Simulation summary

[optB88-vdW//rev-vdW-DF2] Ni(CH2CHCH2)Cp adsorbed on Si-terminated NiSi2(111) precovered with 5.2 CH3 per nm², 1.15 nm² of surface per periodic cell (remark: the same calculation in rev-vdW-DF2 missed its lab check on clean surfaces): energy of formation relative to gaseous CpNi(C3H5) = -0.90 eV, coverage-induced change in adsorption energy from the clean surface (positive if weaker) = 0.94 eV
[r²SCAN] amorphous In-Ga-Zn oxide (In:Ga:Zn = 4:1:1), O atom (neighbours Zn at 1.93 Å (which has 4 O), In at 2.11 Å (6 O), In at 2.15 Å (5 O), In at 2.53 Å (4 O); 3.1 Å from the defect) at an O vacancy (charge 0; the missing O was bonded to 4 In; nearest metals In at 1.8 Å, In at 2.1 Å, In at 2.2 Å, In at 2.8 Å and In at 3.5 Å) (remark: not checked against measurements; a learned potential made the glass; includes a lasting rearrangement of the glass; with the core hole its sign may differ): initial-state ΔBE(O 1s) vs. the O mean in the defect-free film = 0.36 eV, initial-state chemical shift of the O 1s XPS binding energy from the same atom's defect-free value = -0.57 eV
[rev-vdW-DF2] transition state for diffusion of P into the Si-terminated C49-TiSi2(021) surface, axes a < c < b, 1.2 P atoms/nm², between its most stable site on the surface and that up to 2.37 Å deep (remark: the real surface would probably be partly covered by its own adatoms; the saddle leads to a state with a displaced host atom): h_P above the clean-surface top atomic plane = -2.31 Å, distance between P and the closest Si atom = 2.21 Å, distance between P and the closest Ti atom = 2.36 Å, QTAIM charge of P = -1.50 e
[harmonic transition-state theory on r²SCAN+rVV10//rev-vdW-DF2] reaction Hf(cyclo[CCHCHCHCH])CpCl* → HfCpCl* + cyclo[CCHCHCHCH]* on Hf/N-terminated HfN(100) (remark: the same calculation in rev-vdW-DF2 missed its lab check on barriers): log10(kf/s⁻¹) at 200 °C = 0.3, log10(kf/s⁻¹) at 300 °C = 2.4, log10(kf/s⁻¹) at 400 °C = 3.9, log10 of the reverse rate constant in s⁻¹ at 300 °C, per site at unit coverages = 7.9
[r²SCAN+rVV10] hydroxylated monoclinic HfO2(-111), with 2.3 terminal OH and 2.3 bridging OH per nm², reaction O-H* + GeI4 → O-GeI3* + HI (first ligand exchange), 1.31 nm² cell (remark: not checked against measurements): pre-reaction adsorption energy (negative = energetically favorable) = -1.03 eV, reaction energy from separated reactants to separated products = -0.35 eV, final-state energy with the by-product desorbed, referenced to the isolated reactants (best site found) = -0.60 eV, energy of reaction with all products still adsorbed, relative to the isolated reactants = -0.99 eV, desorption energy E_des of the gaseous product = 0.64 eV
[r²SCAN on HSE06 geometries] gallium nitride, Re-on-Ga substitution (Re(Ga)), charge +1, spin 1/2, about Cs symmetry, nucleus: Ga with 4 N at 1.92 to 2.00 Å, 3.1 Å from the atom with the most spin, mean of 4 alike (remark: the isotropic part lacks core polarization; in a test radical the isotropic part was over 25% off the all-electron value): isotropic hyperfine parameter a(⁶⁹Ga) = 99.7 MHz, ⁶⁹Ga anisotropic hyperfine parameter b (A∥ = a + 2b) = 5.75 MHz
[r²SCAN+rVV10] bare Si(100), with buckled dimers (p(2×2)), band of the torsion of CH3 bonded to N (mixed with the motion of the slab's own bonds; 3 modes per cell) at the reacting site after the step HfCp(NMe2)3 → Hf(C5H5)(NMe2)2* + NMe2*, 1.2 nm² cell (remark: the product may have lower forms; less sure, as it couples to atoms that were held): intensity-weighted centroid of the harmonic frequencies = 360 cm-1, harmonic frequency of the deuterated isotopologue (D replacing H) = 294 cm-1
[r²SCAN] amorphous Ga-Zn mixed oxide with a molar Ga-to-Zn ratio of 1:5, O atom (bonded to 1 Ga and 3 Zn; 3.77 Å from the defect) at an O vacancy (charge 0; the missing O was bonded to 4 Zn; nearest metals Zn at 1.6 Å, Zn at 1.7 Å, Zn at 1.9 Å, Zn at 2.4 Å and Zn at 3.1 Å) (remark: such values missed their lab check; a learned potential made the glass): electric quadrupole coupling constant C_Q of the O-17 nucleus = -2.82 MHz, η (EFG) = 0.46
[GGA-PBEsol] amorphous Co65Ta35, melt-quenched, begun with parallel moments (remark: from only two cells; a learned potential made the glass): density of states at the Fermi energy N(EF) = 1.0 states/(eV atom)
[r²SCAN+rVV10] a shorted capacitor of wurtzite Al0.67Sc0.33N (0001) between Ti-ended TiN(111) electrodes, 8 cation planes thick, ordered alloy with zigzag chains of the rarer cation, rock-salt TiN strained to fit the film, abrupt single-domain model, with W in place of the metal of the electrode's first plane at its top interface, polarized away from the top interface, planes counted from the interface that the polarization points away from (remark: not checked against measurements; the electrode is strained by up to 5.6%; an electrode reconstructed): LDOS at EF (cation plane 1) = 0.043 per eV per cation, LDOS at EF (cation plane 2) = 0.0054 per eV per cation, LDOS at EF (cation plane 3) = 0.00059 per eV per cation, LDOS at EF (cation plane 4) = 9.5e-05 per eV per cation, LDOS at EF (cation plane 5) = 0.00026 per eV per cation, LDOS at EF (cation plane 6) = 0.0011 per eV per cation
[LAK ΔSCF on r²SCAN geometries] monoclinic HfO₂(010) with molybdenum(110) top and bottom electrodes, O atom (bonded to 1 Al at 1.93 Å, 2 Hf at 2.10 to 2.16 Å and 1 Mo at 2.33 Å; bonded to the added Al; 1.6 Å into the monoclinic HfO2(010) from the electrode's outer plane) at Al on Mo's site (in the electrode's outer plane) in a stack (remark: atoms' shifts narrowly missed their lab check; one small model of the interface): O 1s BE shift vs. the same atom without the defect = 0.24 eV
[GGA-PBEsol] H-passivated Ge(100)-2×1 surface made up of H–Ge–Ge–H dimers, band of the rock of CH3 bonded to N (mixed with the N-C stretch of CH2 bonded to C and N; the higher in wavenumber of 2 such; 2 modes per cell) at the reacting site after the step Ge-H* + Hf(NEtMe)4 → Ge-Hf(NEtMe)3* + HNEtMe, cell covering 1.3 square nanometres (remark: the product may have lower forms): intensity-weighted centroid of the harmonic frequencies = 1227 cm-1
[LAK with a full core hole on r²SCAN geometries] amorphous In-Ga oxide (In:Ga = 1:2), mean spectrum of 8 random O atoms, defect-free, quenched sample 7, 1 eV broadening, energy scale calibrated to ZnO's measured peak (remark: not checked against measurements; a learned potential made the glass): O K-edge XAS cross section at the maximum of the sole peak = 0.95 Mb
[harmonic transition-state theory on rev-vdW-DF2] surface reaction CHCHC* → CHC* + CH* on tetragonal MoSi₂(110) (Mo/Si termination) (remark: this method missed its lab check on barriers): log10(kf/s⁻¹) at 200 °C = -7.0, log10(kf/s⁻¹) at 300 °C = -3.4, log10(kf/s⁻¹) at 400 °C = -0.8, log10 of the reverse rate constant in s⁻¹ at 300 °C, per site at unit coverages = -2.6
[LDA on r²SCAN+rVV10 geometries] short-circuited Ir(111)/Hf₀.₅Zr₀.₅O₂(111)/Ir(111) capacitor with the film in the ferroelectric Pca2_1 phase, 6 cation planes thick, ordered alloy, fcc Ir strained to fit the film, abrupt single-domain model, polarization counted from cubic fluorite, with 1/2 O removed for each outermost cation at its top interface, polarized away from the top interface (remark: not checked against measurements): out-of-plane electric field E_film (negative if opposed to the polarization P) = 1.7 MV/cm
[r²SCAN+rVV10] a 2-atom Re cluster on α-cristobalite SiO2(101) with 4.9 F per nm², lowest flat-lying form: shortest Re-Re internuclear distance in the cluster = 2.06 Å, minimum distance to surface F atoms = 2.87 Å, Q_Bader of the cluster = 0.11 e, cluster-projected net spin moment, Hirshfeld scheme = 1.9 μB, adhesion energy from a single-point free-cluster reference at the supported geometry (positive if bound) = 0.44 eV
[PBEsol ΔSCF on r²SCAN geometries] cadmium telluride, F-on-Te substitution (F(Te)), charge -1, atom: Cd with 1 Cd at 2.78 Å, 3 Te at 2.98 to 3.19 Å and 1 F at 3.16 Å, 2.1 Å from the defect (remark: such values missed their lab check, which had only other elements): Cd 3d XPS chemical shift relative to the defect-free host = -0.59 eV
[r²SCAN] iridium (#225), substitutional Sc (Sc(Ir)): partial charge on scandium from Bader analysis = 1.60 e, local magnetic moment on Sc = 0 μB, relaxation volume = 3.0 Å³, closest Sc-Ir contact = 2.73 Å
[rev-vdW-DF2 + harmonic transition-state theory] O diffusion toward the bulk at the Ru(101̄1) surface, initial state: most stable subsurface site down to 2.15 Å, final state: most stable site 2.15–4.3 Å deep, moving atom: the most weakly adsorbed of 10 O per cell (15.1 nm⁻²), others remain adsorbed (remark: not checked against measurements): log₁₀ rate constant (s⁻¹) at 200 °C = -11.2, log₁₀ rate constant (s⁻¹) at 300 °C = -6.9, log₁₀ rate constant (s⁻¹) at 400 °C = -4.0
[GGA-PBEsol] 6-atom indium cluster on the bare (0001) face of β-Si₃N₄, most stable structure located, not reacted with the substrate (remark: the same calculation in r2SCAN+rVV10 missed its lab check; the surface is metastable, as it has a lower form): island binding energy per atom with respect to well-separated adatoms (> 0 if bound) = 0.47 eV, ΔE for detaching one adatom to infinite separation on the surface = 1.08 eV, per-atom atomisation energy of the adsorbed cluster into gas-phase atoms, leaving the clean slab = 3.44 eV, dissociation energy into adsorbed 4-atom and 2-atom clusters = 0.82 eV, dissociation energy into adsorbed 3-atom and 3-atom clusters = 1.92 eV
[rev-vdW-DF2] atomic H adsorbed on Al/Sc-terminated Al3Sc(111) precovered with 2.5 acac per nm², 2.03 nm² cell, acac: acetylacetonate: q_ads (Bader) = -0.84 e, change in work function due to adsorption = 0.00 eV, highest harmonic vibrational frequency of the adsorbate = 1085 cm-1
[r²SCAN] O_i near the a-Al₂O₃/a-SiO₂ interface, 0.3 Å into the amorphous SiO2 from interface 2, bonded to 1 Al + 1 O + 1 Si at charge 0, bonded to 3 Al at charge -2, Fermi level at the VBM of amorphous Al2O3, against O2 molecules (remark: one site in one model; its depth differs with its charge; not checked against measurements): ΔHf (q = -1) = 2.27 eV, ΔHf (q = -2) = 3.18 eV
[r²SCAN on HSE06 geometries] sinoite (disilicon dinitride oxide), Al–Al complex (Al(Si)–Al(Si)), charge 0, spin 1, about C1 symmetry, nucleus: Al with 1 O at 1.68 Å and 3 N at 1.79 to 1.89 Å, part of the defect, 1.86 Å from the atom with the most spin: ²⁷Al quadrupolar coupling constant = -8.54 MHz, ∫(ρ↑ − ρ↓) dV over the atom's Voronoi cell = -0.007 electrons
[TASK on r²SCAN geometries] AlAs (F-43m) at a substitutional C doping level of 3.4×10²⁰ cm⁻³ (Al-site dopant fraction x = 1.56%), neutral dopants arranged periodically, fixed undoped r2SCAN cell, without spin-orbit interaction (remark: not checked against measurements): valence-band shift ΔEv relative to the undoped crystal, aligned at the host cores = 0.016 eV, fraction of spectral weight preserved at the valence band edge = 99 %, fraction of the valence band edge state on carbon = 0.3 %, minority-minus-majority spin splitting of the valence band maximum (VBM) = 0.009 eV, CBM shift upon doping, with host-core alignment = -0.018 eV, CBM spectral weight = 93 %
[r²SCAN] titanium diboride (101̄0) surface (#191), AlB2-type structure, 15.7 Å slab, with a stepped cut in a cell of 3.02 × 6.45 Å, for the outermost Ti atom (remark: r2SCAN probably overstates the clean faces' magnetism): Bader charge = 1.43 e, closest Ti-B contact = 2.244 Å
[r²SCAN] InGaZnO₄ in the amorphous phase, Ga atom (bonded to 4 O; to 5 O without the defect; 2.36 Å from the defect) at an O vacancy (charge +2; the missing O was bonded to 2 In and 2 Ga; nearest metals In at 2.2 Å, Ga at 2.3 Å, Ga at 2.4 Å, In at 2.7 Å and Ga at 3.3 Å) (remark: not checked against measurements; a learned potential made the glass; without the cell's charged background, about 0.2 eV higher per unit of positive charge; with the core hole its sign may differ): initial-state ΔBE(Ga 1s) vs. the Ga mean in the defect-free film = 0.39 eV, initial-state chemical shift of the Ga 1s XPS binding energy from the same atom's defect-free value = 0.29 eV
[G0W0@ωB97X-D3(BJ)//ωB97X-D3(BJ)] gaseous VBr4, name: vanadium tetrabromide (remark: not checked against measurements): binding energy of occupied level 13, counted from the highest, with levels of like energy grouped = 24.6 eV
[PBEsol on HSE06 geometries] aluminum nitride, S–vacancy complex (S(N)–V(N)), charge +1, spin 1/2, about C1 symmetry, nucleus: Al with 3 N at 1.87 to 1.89 Å, 3.12 Å from the atom with the most spin (remark: the isotropic part lacks core polarization): isotropic component of the aluminum-27 hyperfine interaction = 156 MHz, b(²⁷Al) = (A∥ − A_iso)/2 = 12.6 MHz
[LDA + Kubo-Greenwood on PBEsol geometries] TiAl₂ (#65), antisite mixing between the sublattices, long-range order -0.01, with 1 for full order and 0 for random, initialized ferromagnetically, frozen ions, averaged over crystal directions (remark: not checked against measurements; relaxed without spin): residual electrical resistivity of the up-spin subband alone (initial moments taken as spin up) = 290 uOhm cm, residual electrical resistivity of the down-spin subband alone (initial moments taken as spin up) = 290 uOhm cm
[DD-PBE0] amorphous indium gallium zinc oxide (In:Ga:Zn = 2:1:3 in atomic ratio) with interstitial oxygen, at a site where it rests at charge 0 as a peroxide ion, with O bonded to Zn at 2.01 Å, Ga at 2.13 Å, Zn at 2.39 Å, and O bonded to Zn at 1.98 Å, Zn at 2.09 Å, In at 2.50 Å (remark: a learned potential made the glass; not checked against measurements, and a related check on crystals missed; a single hole may be bound too weakly; one site in one model): acceptor level (-1/0) below Ec = 0.42 eV, acceptor level (-1/0) above Ev = 2.48 eV
[RPBE] single Sb adatom at a close-packed step of fcc Co(100): energy at the lower step edge relative to the terrace = -0.271 eV
[B3LYP-D4/C-PCM] intermediate in the aqueous oxidation of the Si-H bond of SiH2(CH3)-H (a cluster model of hydrogen-rich SiC or SiCO) by peracetic acid, 3 further explicit waters, etchant at 1 mol/L, multistep oxidation; at this point: adduct: Si(central)–H(leaving) bond length = 1.503 Å, length of the new Si-O bond = 2.012 Å, ∠(new ligand–central atom–leaving group) = 76 degrees